Relaxed structures from a DFT study of interstitial Na at the Zn core of the 30° Shockley partial in ZnTe (F-43m)

They can include metastable forms and reference structures, such as a clean host or a free molecule. Learned potentials proposed many of the starting structures, and made any amorphous part.

The defect in the perfect supercell (NaTe288Zn288, charge -3), relaxed in r2SCAN:
577
Lattice="22.469 -21.184 0 22.469 21.184 0 0 0 17.2967" pbc="T T T"
Zn 24.968 -17.656 0
Te 39.968 -4.434 -0.002
Zn 34.767 -3.596 -0.001
Zn 4.997 -3.533 0
Na 37.442 -2.648 0.002
Zn 0.017 0.003 0.001
Zn 7.49 -0.003 -0.002
Zn 37.441 0.194 0.001
Zn 12.479 7.049 -0.001
Zn 19.973 7.048 -0.001
Te 19.975 9.696 -0.002
Zn 14.975 10.568 0
Te 14.977 13.223 0
Te 22.472 13.231 -0.001
Zn 17.474 14.086 0.003
Zn 24.969 14.116 0
Te 24.971 16.764 -0.001
Zn 20.006 17.661 0.004
Zn 21.228 -17.649 2.162
Te 21.221 -15.005 2.157
Te 28.708 -15.012 2.159
Zn 16.226 -14.113 2.16
Zn 23.717 -14.124 2.16
Te 16.225 -11.468 2.156
Te 23.712 -11.478 2.156
Te 31.2 -11.485 2.158
Zn 11.23 -10.588 2.158
Zn 18.722 -10.589 2.158
Zn 26.206 -10.599 2.159
Te 26.203 -7.952 2.156
Te 33.694 -7.959 2.16
Te 11.231 -7.942 2.157
Te 18.72 -7.944 2.157
Zn 13.727 -7.06 2.159
Zn 21.215 -7.064 2.159
Zn 28.697 -7.073 2.16
Zn 36.193 -7.102 2.164
Te 6.244 -4.417 2.16
Te 13.729 -4.414 2.158
Te 21.214 -4.418 2.156
Te 28.683 -4.424 2.159
Te 36.187 -4.437 2.175
Zn 8.738 -3.531 2.16
Zn 16.224 -3.533 2.158
Zn 23.708 -3.536 2.157
Zn 31.164 -3.53 2.185
Te 1.253 -0.886 2.163
Te 8.738 -0.885 2.159
Te 16.226 -0.887 2.159
Te 23.713 -0.89 2.155
Te 31.197 -0.887 2.155
Te 38.71 -0.87 2.173
Zn 3.75 -0.002 2.163
Zn 11.233 -0.003 2.16
Zn 18.721 -0.005 2.158
Zn 26.206 -0.004 2.157
Zn 33.682 0.009 2.181
Zn 41.225 0.013 2.164
Te 3.745 2.644 2.161
Te 11.232 2.644 2.158
Te 18.722 2.641 2.157
Te 26.211 2.642 2.154
Te 33.697 2.651 2.154
Te 41.197 2.655 2.16
Zn 6.241 3.526 2.161
Zn 13.728 3.524 2.16
Zn 21.218 3.523 2.158
Zn 28.704 3.529 2.157
Zn 36.178 3.563 2.187
Te 13.73 6.17 2.159
Te 21.222 6.17 2.159
Te 28.709 6.175 2.156
Te 36.194 6.2 2.16
Zn 16.226 7.048 2.161
Zn 8.734 7.051 2.16
Zn 23.716 7.055 2.159
Zn 31.202 7.063 2.158
Te 16.228 9.697 2.16
Te 23.718 9.702 2.159
Te 31.205 9.709 2.157
Zn 11.227 10.573 2.162
Zn 18.725 10.573 2.162
Zn 26.213 10.588 2.159
Te 18.73 13.224 2.162
Te 26.216 13.235 2.16
Zn 21.227 14.111 2.164
Zn 28.712 14.121 2.16
Te 21.233 16.761 2.165
Zn 23.731 17.651 2.164
Zn 38.781 -3.596 2.317
Te 22.472 -18.538 4.322
Zn 24.968 -17.654 4.324
Te 17.474 -15.002 4.319
Te 24.965 -15.008 4.321
Zn 19.972 -14.121 4.32
Zn 27.461 -14.127 4.322
Te 12.479 -11.465 4.32
Te 19.968 -11.475 4.319
Te 27.457 -11.48 4.319
Zn 14.976 -10.587 4.32
Zn 22.464 -10.595 4.32
Zn 29.952 -10.601 4.321
Te 29.951 -7.952 4.319
Te 14.975 -7.942 4.319
Te 22.462 -7.949 4.319
Zn 9.984 -7.061 4.321
Zn 17.471 -7.062 4.32
Zn 24.957 -7.068 4.32
Zn 32.445 -7.073 4.326
Te 9.986 -4.415 4.319
Te 17.471 -4.416 4.319
Te 24.953 -4.421 4.319
Te 32.444 -4.422 4.32
Zn 4.999 -3.532 4.325
Zn 12.48 -3.531 4.321
Zn 19.965 -3.534 4.319
Zn 27.443 -3.536 4.325
Zn 34.93 -3.527 4.345
Te 4.997 -0.885 4.323
Te 12.481 -0.885 4.321
Te 19.969 -0.888 4.319
Te 27.455 -0.889 4.317
Te 34.945 -0.884 4.324
Te 42.45 -0.885 4.327
Zn 0.011 0.001 4.328
Zn 7.492 -0.002 4.324
Zn 14.977 -0.004 4.322
Zn 22.464 -0.007 4.319
Zn 29.946 0 4.322
Zn 37.431 0.012 4.342
Te 7.49 2.644 4.321
Te 14.977 2.642 4.321
Te 22.467 2.639 4.317
Te 29.954 2.646 4.317
Te 37.447 2.653 4.32
Zn 9.985 3.526 4.323
Zn 17.473 3.522 4.321
Zn 24.961 3.526 4.318
Zn 32.446 3.534 4.322
Zn 39.946 3.539 4.326
Te 9.984 6.172 4.321
Te 17.476 6.169 4.321
Te 24.965 6.172 4.318
Te 32.452 6.179 4.318
Zn 12.48 7.05 4.324
Zn 19.972 7.05 4.322
Zn 27.459 7.058 4.32
Zn 34.943 7.076 4.325
Te 12.48 9.697 4.322
Te 19.975 9.697 4.322
Te 27.462 9.705 4.319
Zn 14.977 10.571 4.326
Zn 22.47 10.583 4.323
Zn 29.956 10.591 4.32
Te 14.978 13.223 4.326
Te 22.475 13.231 4.323
Te 29.959 13.238 4.32
Zn 17.483 14.065 4.338
Zn 24.971 14.118 4.325
Te 24.974 16.765 4.324
Zn 20.023 17.656 4.339
Te 40.006 -4.463 4.409
Zn 21.222 -17.652 6.485
Te 21.219 -15.007 6.481
Te 28.709 -15.009 6.483
Zn 16.223 -14.118 6.482
Zn 23.716 -14.125 6.484
Te 16.223 -11.473 6.481
Te 23.714 -11.479 6.481
Te 31.203 -11.481 6.482
Zn 11.229 -10.587 6.484
Zn 18.719 -10.592 6.483
Zn 26.209 -10.597 6.483
Te 26.207 -7.95 6.48
Te 33.7 -7.953 6.482
Te 11.232 -7.942 6.482
Te 18.718 -7.946 6.481
Zn 13.727 -7.06 6.483
Zn 21.213 -7.064 6.482
Zn 28.701 -7.068 6.482
Zn 36.195 -7.074 6.489
Te 6.247 -4.416 6.484
Te 13.727 -4.414 6.482
Te 21.212 -4.418 6.48
Te 28.702 -4.42 6.479
Te 36.197 -4.423 6.484
Zn 8.74 -3.531 6.483
Zn 16.222 -3.533 6.482
Zn 23.706 -3.535 6.482
Zn 31.193 -3.534 6.486
Zn 38.684 -3.528 6.516
Te 1.256 -0.888 6.487
Te 8.739 -0.885 6.484
Te 16.225 -0.887 6.482
Te 23.711 -0.889 6.48
Te 31.2 -0.887 6.479
Te 38.698 -0.885 6.483
Zn 3.751 -0.001 6.488
Zn 11.234 -0.003 6.484
Zn 18.72 -0.005 6.482
Zn 26.204 -0.003 6.479
Zn 33.69 0.004 6.49
Zn 41.196 0.003 6.489
Te 3.746 2.645 6.484
Te 11.234 2.643 6.483
Te 18.723 2.641 6.48
Te 26.21 2.644 6.479
Te 33.7 2.649 6.479
Te 41.194 2.647 6.482
Zn 6.241 3.528 6.484
Zn 13.729 3.524 6.485
Zn 21.219 3.521 6.48
Zn 28.703 3.53 6.481
Zn 36.193 3.538 6.485
Te 13.73 6.17 6.484
Te 21.222 6.167 6.481
Te 28.707 6.176 6.481
Te 36.196 6.183 6.479
Zn 16.227 7.048 6.486
Zn 8.735 7.056 6.484
Zn 23.716 7.053 6.482
Zn 31.201 7.062 6.481
Te 16.229 9.696 6.486
Te 23.719 9.7 6.482
Te 31.204 9.708 6.48
Zn 11.23 10.582 6.484
Zn 18.729 10.565 6.492
Zn 26.213 10.587 6.483
Te 18.738 13.212 6.497
Te 26.218 13.234 6.484
Zn 21.23 14.11 6.489
Zn 28.712 14.121 6.484
Te 21.245 16.759 6.498
Zn 23.738 17.65 6.493
Te 22.47 -18.538 8.644
Zn 24.967 -17.654 8.648
Te 17.473 -15.005 8.642
Te 24.964 -15.009 8.645
Zn 19.969 -14.123 8.644
Zn 27.46 -14.126 8.646
Te 12.478 -11.472 8.642
Te 19.968 -11.477 8.642
Te 27.458 -11.48 8.644
Zn 14.973 -10.589 8.644
Zn 22.464 -10.595 8.643
Zn 29.953 -10.598 8.646
Te 29.953 -7.951 8.642
Te 14.975 -7.944 8.643
Te 22.462 -7.948 8.642
Zn 9.983 -7.058 8.644
Zn 17.47 -7.062 8.645
Zn 24.956 -7.066 8.643
Zn 32.447 -7.07 8.645
Te 9.986 -4.413 8.644
Te 17.469 -4.416 8.642
Te 24.956 -4.42 8.64
Te 32.448 -4.421 8.641
Te 39.955 -4.426 8.648
Zn 5.005 -3.532 8.649
Zn 12.481 -3.531 8.645
Zn 19.963 -3.534 8.643
Zn 27.449 -3.534 8.641
Zn 34.938 -3.533 8.644
Te 4.998 -0.886 8.647
Te 12.482 -0.885 8.645
Te 19.968 -0.888 8.642
Te 27.454 -0.887 8.639
Te 34.949 -0.886 8.642
Te 42.446 -0.886 8.646
Zn 0.007 0 8.648
Zn 7.492 -0.001 8.648
Zn 14.978 -0.004 8.646
Zn 22.462 -0.005 8.643
Zn 29.947 0 8.641
Zn 37.442 0.005 8.643
Te 7.49 2.645 8.645
Te 14.978 2.642 8.645
Te 22.466 2.641 8.642
Te 29.954 2.646 8.64
Te 37.446 2.65 8.641
Zn 9.985 3.526 8.646
Zn 17.474 3.521 8.645
Zn 24.96 3.527 8.642
Zn 32.446 3.535 8.641
Zn 39.942 3.534 8.645
Te 9.985 6.173 8.644
Te 17.477 6.167 8.646
Te 24.964 6.173 8.643
Te 32.451 6.18 8.641
Zn 19.974 7.041 8.647
Zn 12.48 7.054 8.647
Zn 27.458 7.06 8.644
Zn 34.946 7.066 8.642
Te 12.481 9.702 8.645
Te 19.981 9.687 8.647
Te 27.461 9.706 8.644
Zn 14.978 10.579 8.648
Zn 22.473 10.58 8.647
Zn 29.956 10.591 8.643
Te 14.981 13.229 8.646
Te 22.478 13.227 8.648
Te 29.959 13.238 8.645
Zn 17.477 14.106 8.649
Zn 24.972 14.115 8.649
Te 24.983 16.763 8.649
Zn 19.982 17.652 8.65
Zn 21.222 -17.653 10.807
Te 21.218 -15.007 10.804
Te 28.709 -15.009 10.807
Zn 16.223 -14.118 10.804
Zn 23.715 -14.124 10.807
Te 16.224 -11.473 10.803
Te 23.712 -11.478 10.804
Te 31.204 -11.482 10.805
Zn 11.227 -10.584 10.802
Zn 18.72 -10.592 10.805
Zn 26.208 -10.597 10.806
Te 33.7 -7.952 10.806
Te 11.232 -7.939 10.804
Te 18.719 -7.946 10.804
Te 26.206 -7.95 10.803
Zn 13.727 -7.059 10.806
Zn 21.214 -7.065 10.806
Zn 28.7 -7.067 10.803
Zn 36.195 -7.073 10.805
Te 6.247 -4.417 10.81
Te 13.729 -4.413 10.806
Te 21.211 -4.419 10.802
Te 28.699 -4.419 10.8
Te 36.195 -4.422 10.803
Zn 8.74 -3.531 10.809
Zn 16.223 -3.531 10.806
Zn 23.704 -3.536 10.801
Zn 31.191 -3.533 10.799
Zn 38.681 -3.526 10.781
Te 1.253 -0.886 10.808
Te 8.739 -0.885 10.808
Te 16.226 -0.885 10.807
Te 23.711 -0.889 10.803
Te 31.198 -0.887 10.8
Te 38.698 -0.883 10.802
Zn 3.75 -0.001 10.81
Zn 11.234 -0.003 10.809
Zn 18.721 -0.006 10.807
Zn 26.204 -0.003 10.801
Zn 33.688 0.005 10.796
Zn 41.196 0.004 10.805
Te 3.746 2.645 10.808
Te 11.234 2.643 10.806
Te 18.723 2.641 10.805
Te 26.209 2.643 10.802
Te 33.699 2.65 10.8
Te 41.193 2.648 10.805
Zn 6.242 3.528 10.808
Zn 13.73 3.524 10.808
Zn 21.218 3.521 10.807
Zn 28.702 3.53 10.802
Zn 36.192 3.539 10.8
Te 13.73 6.171 10.806
Te 21.222 6.167 10.809
Te 28.708 6.176 10.803
Te 36.196 6.184 10.801
Zn 16.226 7.05 10.808
Zn 8.736 7.055 10.807
Zn 23.716 7.053 10.807
Zn 31.201 7.064 10.804
Te 16.229 9.698 10.808
Te 23.72 9.7 10.809
Te 31.203 9.71 10.804
Zn 11.23 10.582 10.808
Zn 18.728 10.568 10.806
Zn 26.214 10.586 10.809
Te 18.736 13.216 10.8
Te 26.217 13.233 10.81
Zn 21.229 14.112 10.809
Zn 28.712 14.12 10.809
Te 21.242 16.761 10.8
Zn 23.736 17.652 10.808
Te 39.998 -4.459 12.89
Zn 34.926 -3.525 12.946
Zn 37.428 0.013 12.946
Te 22.471 -18.537 12.967
Zn 24.968 -17.654 12.971
Te 17.474 -15.002 12.965
Te 24.964 -15.008 12.967
Zn 19.971 -14.121 12.968
Zn 27.459 -14.127 12.97
Te 12.478 -11.463 12.962
Te 19.968 -11.476 12.966
Te 27.457 -11.481 12.967
Zn 14.975 -10.586 12.965
Zn 22.463 -10.595 12.967
Zn 29.952 -10.601 12.968
Te 29.949 -7.952 12.963
Te 14.976 -7.941 12.966
Te 22.461 -7.949 12.966
Zn 9.984 -7.06 12.969
Zn 17.472 -7.06 12.967
Zn 24.955 -7.067 12.966
Zn 32.443 -7.072 12.964
Te 9.987 -4.414 12.97
Te 17.471 -4.415 12.966
Te 24.949 -4.421 12.961
Te 32.441 -4.422 12.961
Zn 4.999 -3.533 12.972
Zn 12.482 -3.532 12.97
Zn 19.966 -3.534 12.967
Zn 27.439 -3.534 12.956
Te 4.996 -0.887 12.97
Te 12.482 -0.886 12.97
Te 19.97 -0.888 12.967
Te 27.452 -0.888 12.961
Te 34.942 -0.883 12.959
Te 42.446 -0.884 12.967
Zn 0.008 0.002 12.971
Zn 7.491 -0.003 12.971
Zn 14.977 -0.003 12.97
Zn 22.464 -0.006 12.967
Zn 29.943 0.002 12.959
Te 7.489 2.644 12.969
Te 14.978 2.643 12.969
Te 22.467 2.64 12.967
Te 29.952 2.647 12.963
Te 37.446 2.655 12.962
Zn 9.985 3.525 12.969
Zn 17.474 3.522 12.969
Zn 24.961 3.525 12.966
Zn 32.443 3.536 12.959
Zn 39.945 3.539 12.966
Te 9.984 6.172 12.967
Te 17.475 6.17 12.969
Te 24.965 6.172 12.968
Te 32.451 6.181 12.963
Zn 12.48 7.05 12.97
Zn 19.972 7.049 12.972
Zn 27.459 7.057 12.967
Zn 34.941 7.078 12.957
Te 12.479 9.698 12.968
Te 19.975 9.697 12.971
Te 27.463 9.704 12.969
Zn 14.975 10.573 12.97
Zn 22.47 10.583 12.971
Zn 29.956 10.592 12.969
Te 14.977 13.226 12.967
Te 22.474 13.232 12.971
Te 29.959 13.238 12.97
Zn 17.482 14.069 12.964
Zn 24.97 14.118 12.973
Te 24.973 16.765 12.972
Zn 20.018 17.657 12.964
Zn 38.781 -3.592 14.988
Zn 21.229 -17.649 15.131
Te 21.221 -15.004 15.129
Te 28.707 -15.012 15.13
Zn 16.226 -14.11 15.125
Zn 23.717 -14.124 15.131
Te 16.224 -11.466 15.127
Te 23.712 -11.479 15.128
Te 31.2 -11.485 15.129
Zn 11.23 -10.587 15.129
Zn 18.721 -10.588 15.129
Zn 26.206 -10.599 15.13
Te 26.202 -7.953 15.126
Te 33.693 -7.959 15.126
Te 11.233 -7.942 15.129
Te 18.72 -7.942 15.128
Zn 13.729 -7.06 15.131
Zn 21.215 -7.063 15.13
Zn 28.695 -7.072 15.125
Zn 36.192 -7.102 15.135
Te 6.245 -4.416 15.134
Te 13.729 -4.414 15.131
Te 21.214 -4.416 15.128
Te 28.678 -4.424 15.118
Te 36.187 -4.436 15.111
Zn 8.739 -3.531 15.133
Zn 16.224 -3.532 15.131
Zn 23.707 -3.534 15.127
Zn 31.159 -3.529 15.098
Te 1.252 -0.887 15.131
Te 8.738 -0.885 15.132
Te 16.226 -0.886 15.131
Te 23.713 -0.887 15.128
Te 31.192 -0.886 15.122
Te 38.705 -0.869 15.112
Zn 3.749 -0.002 15.133
Zn 11.234 -0.002 15.133
Zn 18.721 -0.005 15.13
Zn 26.206 -0.003 15.126
Zn 33.677 0.013 15.102
Zn 41.22 0.012 15.135
Te 3.744 2.644 15.132
Te 11.233 2.644 15.131
Te 18.723 2.641 15.129
Te 26.21 2.643 15.127
Te 33.694 2.655 15.124
Te 41.197 2.654 15.127
Zn 6.24 3.526 15.132
Zn 13.729 3.524 15.133
Zn 21.219 3.522 15.131
Zn 28.703 3.529 15.128
Zn 36.174 3.568 15.095
Te 13.729 6.171 15.132
Te 21.222 6.169 15.132
Te 28.708 6.175 15.128
Te 36.193 6.205 15.118
Zn 16.226 7.049 15.133
Zn 8.733 7.052 15.131
Zn 23.716 7.055 15.131
Zn 31.201 7.062 15.127
Te 16.227 9.698 15.132
Te 23.719 9.702 15.131
Te 31.206 9.708 15.129
Zn 11.227 10.574 15.132
Zn 18.725 10.573 15.135
Zn 26.215 10.587 15.132
Te 18.729 13.225 15.135
Te 26.216 13.234 15.133
Zn 21.228 14.112 15.135
Zn 28.711 14.121 15.133
Te 21.23 16.762 15.134
Zn 23.729 17.651 15.136
Te 22.471 -18.537 17.293
Te 17.482 -14.98 17.289
Te 24.962 -15.011 17.293
Zn 19.982 -14.109 17.293
Zn 27.457 -14.133 17.294
Te 12.479 -11.468 17.29
Te 19.973 -11.466 17.29
Te 27.45 -11.488 17.292
Zn 14.975 -10.587 17.292
Zn 22.468 -10.589 17.291
Zn 29.944 -10.615 17.293
Te 29.933 -7.968 17.289
Te 14.976 -7.942 17.292
Te 22.464 -7.944 17.291
Zn 9.984 -7.06 17.292
Zn 17.472 -7.061 17.293
Zn 24.958 -7.064 17.291
Zn 32.429 -7.116 17.293
Te 32.342 -4.461 17.287
Te 9.986 -4.414 17.293
Te 17.472 -4.415 17.291
Te 24.954 -4.418 17.288
Zn 12.481 -3.531 17.294
Zn 19.967 -3.534 17.292
Zn 27.445 -3.533 17.289
Te 4.994 -0.886 17.295
Te 12.482 -0.885 17.293
Te 19.97 -0.887 17.291
Te 27.455 -0.888 17.288
Te 34.926 -0.87 17.286
Te 42.452 -0.881 17.295
Zn 14.978 -0.004 17.294
Zn 22.465 -0.005 17.292
Zn 29.945 0 17.29
Te 7.488 2.643 17.293
Te 14.978 2.642 17.293
Te 22.468 2.641 17.291
Te 29.954 2.645 17.289
Te 37.448 2.769 17.285
Zn 9.983 3.525 17.294
Zn 17.474 3.522 17.293
Zn 24.962 3.526 17.291
Zn 32.444 3.538 17.29
Zn 39.982 3.567 17.293
Te 9.983 6.172 17.292
Te 17.476 6.169 17.294
Te 24.965 6.173 17.291
Te 32.451 6.181 17.289
Zn 27.459 7.059 17.292
Zn 34.943 7.071 17.29
Te 12.478 9.698 17.293
Te 27.463 9.705 17.292
Zn 22.47 10.582 17.295
Zn 29.957 10.591 17.292
Te 29.959 13.237 17.293
